crystal  space group  system  method  remark  formation energy [eV]
Si8Ge5Sn3  P1  neutral missing Si atom (v_Si) (site 3 of 8), 32-atom supercell, referenced to the pure elements  HSE06  doubtful: it includes the strain energy of another functional's geometry  1.5
Zn3S2Te  Imm2  neutral Te-on-S antisite, 30-atom cell, from the pure elements  PET-OMat-S+D3(BJ) (machine-learned potential)  -  1.1